Calculated properties

GW (G0W0 from r²SCAN) predicts that ZnY2GeN4 [I-42m] has a theoretical energy band gap of 1.69 eV. DFT-HSE06 gives CoSc₂O [R3̄m, no. 166] (uniaxial strain ε = -1% along [0001]) a theoretical energy band gap of 0.00 eV. BEEF-vdW gives Ti5VAg8 [Cmmm] (remark: not the ground state) a magnetic moment per atom of 0.15 μB/atom. DFT-r2SCAN gives Nb₃CrAl₂B₂ [P3m1, no. 156] (lattice fixed to that of Nb₃CrAl₂C₂) a bulk modulus of 199 GPa.